DFT results

1. LiNO3 (space group R-3c), neutral Li vacancy defect (Vac_Li), 30 atoms per supercell: PBE net spin moment of the cell 1 μB, largest spin moment on one atom 0.039 μB
2. GeSi3 (space group Fmm2), (100) face, 11.7 Å film with H-terminated surfaces: PBE (remark: doubtful: it includes the strain energy of another functional's geometry) surface energy relative to the bulk and H2 molecules 0.208 J/m²
3. ScInGaAlS6 (space group R3), Zn replacing Ga (Zn_Ga), 1/4 substitution: PBE lattice constant a 6.348 Å, lattice constant c 17.32 Å, mean distance from the doped site to its 6 nearest neighbours 2.521 Å, change in volume per atom 0.126 %
4. ScZn2Te3H (space group P-6m2), (11-20) face, 7.8 Å slab: PBEsol distance between the film's outermost nuclei 7.260 Å, shortest distance between two atoms 1.959 Å
5. fcc Ir (space group Fm-3m): PBE lattice constant a 3.872 Å, density 21.99 g/cm³, mean distance to the nearest neighbour 2.738 Å, mean distance from Ir to its 12 nearest neighbours 2.738 Å [experimental value: a = 3.831 Å (fcc), density 22.56 g/cm³ (at STP)]
6. SnWO4 (space group I41md): LAK density of states within about 0.4 eV of the Fermi level 0.504 states/eV per atom
7. Mg2TiSn3O10 (space group Cm): SevenNet-l3i5 (machine-learned potential) transverse speed of sound in a polycrystal 3.438 km/s, elastic Debye temperature 486.2 K
8. SnSi4Ge5 (space group Imm2): HSE06 calculated widest gap near the Fermi level 0.686 eV, calculated gap between filled and empty levels 0.686 eV